Computed values

According to SevenNet-l3i5 (machine-learned potential), MgTaCu₄ [F4̄3m] has an isotropic shear modulus μ (Hill approximation) of 51.18 GPa, an E_Hill of 136.1 GPa, a c11 of 182.6 GPa, a c12 of 108.3 GPa, a c44 of 63.46 GPa and a Poisson's ratio (Voigt–Reuss–Hill average) of 0.330.

According to DFT-LDA, WNbS₃Te [P3m1] has a density of electronic states g(E) within roughly 0.2 eV on either side of the Fermi level of 0.498 states/eV per atom.

At the MACE-MPA-0 (machine-learned potential) level, AgTeO3 [P21/m] shows a formation enthalpy of -0.88 eV per atom.

According to r2SCAN meta-GGA, Hf₂ZrTi₃N₆ [C2/m] (under uniaxial strain of -0.8% in the [100] direction) has a mean atomic volume of 10.6 Å^3/atom.